r2SCAN meta-GGA gives Dy2Ru2O7 in Fd-3m (at 600 K) a median free path (heat carriers) of 21 nm, a median speed (heat carriers) of 3.0 km/s and a median lifetime (heat carriers) of 5.9 ps.

r2SCAN + spin-orbit coupling predicts that holes in LaPS in Pnma (remark: The undoped crystal's own electrons and holes change the coefficient by 10 μV/K or more up to 10¹⁹ per cm³ at 600 K and up to 10²⁰ at 900 K, and the second set's often at heavier doping and lower temperature too. Those values, of which some even have their sign reversed, hang on the gap, and on giving electrons and holes the same relaxation time. r2SCAN usually makes a gap too narrow. HSE06 gives these bands a gap of 0.73 eV) has a Seebeck coefficient at 300 K (doping 1e+18 per cm³) of 644 μV/K, a Seebeck coefficient at 300 K (doping 1e+19 per cm³) of 446 μV/K, a Seebeck coefficient at 300 K (doping 1e+20 per cm³) of 248 μV/K and a Seebeck coefficient at 300 K (doping 1e+21 per cm³) of 75 μV/K.